At the r2SCAN+rVV10 level, CsUV<sub>3</sub>O<sub>11</sub> in P2<sub>1</sub>/c shows a field gradient Vzz (Cs) of -3.96 ×10²¹ V/m², a field gradient's asymmetry (Cs) of 0.72, a quadrupole coupling size (Cs) of 0.328 MHz, a highest NQR line (Cs) of 0.067 MHz, a field gradient Vzz (U) of 81.9 ×10²¹ V/m² and a field gradient's asymmetry (U) of 0.09.
At the r²SCAN level, Zr<sub>3</sub>Zn<sub>4</sub>Sn<sub>2</sub> in C2/m shows a field gradient Vzz (Sn) of 3.32 ×10²¹ V/m² and a field gradient's asymmetry (Sn) of 0.49.
According to r²SCAN, La<sub>6</sub>Ni<sub>4</sub>RuAl<sub>3</sub>Sn in P-6m2 has a field gradient Vzz (Ru) of 8.79 ×10²¹ V/m², a field gradient's asymmetry (Ru) of 0.00, a quadrupole coupling size (Ru) of 97.8 MHz, a highest NQR line (Ru) of 29.3 MHz, a field gradient Vzz (Al) of -1.10 ×10²¹ V/m² and a field gradient's asymmetry (Al) of 0.29.
According to r2SCAN+rVV10, C18H24FeN14O6 in R-3 has a field gradient Vzz (Fe) of -0.81 ×10²¹ V/m², a field gradient's asymmetry (Fe) of 0.00, a field gradient Vzz (O) of 21.4 ×10²¹ V/m², a field gradient's asymmetry (O) of 0.82, a quadrupole coupling size (O) of 13.2 MHz and a highest NQR line (O) of 3.61 MHz.
According to r²SCAN, La<sub>3</sub>NiIn<sub>11</sub> in P4/mmm has a field gradient Vzz (Ni) of -1.55 ×10²¹ V/m², a field gradient's asymmetry (Ni) of 0.00, a quadrupole coupling size (Ni) of 6.06 MHz and a highest NQR line (Ni) of 3.03 MHz.
According to r2SCAN+rVV10, Pb<sub>2</sub>AcAgS<sub>4</sub> in Cmcm has a field gradient Vzz (Ag) of -3.61 ×10²¹ V/m², a field gradient's asymmetry (Ag) of 0.98, a field gradient Vzz (Pb) of -2.03 ×10²¹ V/m², a field gradient's asymmetry (Pb) of 0.27, a field gradient Vzz (Ac) of -26.9 ×10²¹ V/m² and a field gradient's asymmetry (Ac) of 0.37.
According to r²SCAN, La<sub>7</sub>Co<sub>2</sub>Ag<sub>2</sub> in Imm2 has a field gradient Vzz (Co) of 4.23 ×10²¹ V/m², a field gradient's asymmetry (Co) of 0.56, a quadrupole coupling size (Co) of 42.9 MHz and a highest NQR line (Co) of 8.90 MHz.
According to r2SCAN+rVV10, NaCeSe<sub>2</sub> in R-3m has a field gradient Vzz (Na) of 0.00 ×10²¹ V/m², a field gradient Vzz (Se) of 0.043 ×10²¹ V/m² and a field gradient's asymmetry (Se) of 0.00.
At the r²SCAN level, RbLaF<sub>4</sub> in P4/mmm shows a field gradient Vzz (Rb) of -7.48 ×10²¹ V/m², a field gradient's asymmetry (Rb) of 0.00, a quadrupole coupling size (Rb) of 24.2 MHz, a highest NQR line (Rb) of 12.1 MHz, a field gradient Vzz (La) of 6.86 ×10²¹ V/m² and a field gradient's asymmetry (La) of 0.00.
According to r2SCAN+rVV10, C<sub>31</sub>H<sub>16</sub>BF<sub>13</sub>N<sub>2</sub> in P1 has a field gradient Vzz (B) of -0.171 ×10²¹ V/m², a field gradient's asymmetry (B) of 0.82, a quadrupole coupling size (B) of 0.168 MHz and a highest NQR line (B) of 0.093 MHz.
According to r²SCAN, PtCuAu<sub>6</sub> in P4/mmm has a field gradient Vzz (Cu) of -0.46 ×10²¹ V/m², a field gradient's asymmetry (Cu) of 0.00, a quadrupole coupling size (Cu) of 2.47 MHz and a highest NQR line (Cu) of 1.23 MHz.
At the r²SCAN level, Sc3ZnN in Imma shows a field gradient Vzz (Zn) of -0.97 ×10²¹ V/m², a field gradient's asymmetry (Zn) of 0.80, a quadrupole coupling size (Zn) of 2.85 MHz, a highest NQR line (Zn) of 0.779 MHz, a field gradient Vzz (N) of -0.17 ×10²¹ V/m² and a field gradient's asymmetry (N) of 0.38.
According to r²SCAN, LaMnNiP<sub>2</sub> in I-4m2 has a field gradient Vzz (La) of -0.09 ×10²¹ V/m², a field gradient's asymmetry (La) of 0.00, a quadrupole coupling size (La) of 0.439 MHz, a highest NQR line (La) of 0.094 MHz, a field gradient Vzz (Mn) of 2.50 ×10²¹ V/m² and a field gradient's asymmetry (Mn) of 0.00.
According to r²SCAN, MgAg4Bi in F-43m has a field gradient Vzz (Mg) of 0.00 ×10²¹ V/m², a field gradient Vzz (Ag) of -9.54 ×10²¹ V/m², a field gradient's asymmetry (Ag) of 0.00 and a field gradient Vzz (Bi) of 0.00 ×10²¹ V/m².
At the r²SCAN level, Y<sub>2</sub>PtSe in R-3m shows a field gradient Vzz (Y) of -2.93 ×10²¹ V/m², a field gradient's asymmetry (Y) of 0.00, a field gradient Vzz (Se) of 0.95 ×10²¹ V/m² and a field gradient's asymmetry (Se) of 0.00.
According to r2SCAN+rVV10, RbAgZnSe<sub>2</sub> in Cmme has a field gradient Vzz (Rb) of 1.56 ×10²¹ V/m², a field gradient's asymmetry (Rb) of 0.99, a quadrupole coupling size (Rb) of 5.04 MHz, a highest NQR line (Rb) of 2.90 MHz, a field gradient Vzz (Ag) of -20.6 ×10²¹ V/m² and a field gradient's asymmetry (Ag) of 0.38.